Calculated properties

Within GGA-PBE, a (11-20)-oriented surface of ZnYPO [R-3m, rhombohedral] (3.8 Å film) is found to have an ionization potential of 4.51 eV.
A neutral Ni-on-Hf antisite defect (NiHf) (site 2 of 2) in PbNi4Hf4Si3 [P-43m, cubic] (24-atom cell) was studied in LDA (remark: doubtful: the moment doesn't fit the electron count, so bands are partly filled on this k-mesh), where its net spin moment of the cell equals 2.108 μB and its largest spin moment on one atom equals 0.757 μB.
Within GGA-PBEsol, a neutral Cs vacancy in Cs2SbCl6 [I41/amd] (36-atom cell) is found to have a mean outward shift of the defect site's first shell of neighbours of 0.066 Å and a largest shift of a host atom of 0.111 Å.
A (010)-oriented surface of NiMnP [Pnma, orthorhombic] (6.9 Å film) was studied in PET-OMat-S (machine-learned potential), where its surface energy equals 1.69 J/m².
A two-dimensional (2D) nanosheet of boron nitride [P-6m2, hexagonal] (1 layer) was studied in LDA, where its energy of formation equals -1.51 eV per atom.
Ga3YO6 [R3, rhombohedral] was studied in PBE0 (remark: doubtful: it includes the strain energy of another functional's geometry), where its energy of mixing from Y2O3 and Ga2O3 in the R-3c structure equals 47.22 meV/atom.
Hg on the Zn site (HgZn) in B3 zinc(II) oxide (1 in 16) was studied in HSE06@PBE, where its calculated widest gap near the Fermi level equals 1.985 eV and its calculated gap between filled and empty levels equals 1.985 eV. In the lab, undoped ZnO (zinc blende, F-43m) shows a band gap of 3.27 eV.
The (010) surface of AlGaAs2 [Cm] (6.0 Å film) was studied in r²SCAN, where its ionization potential equals 5.62 eV.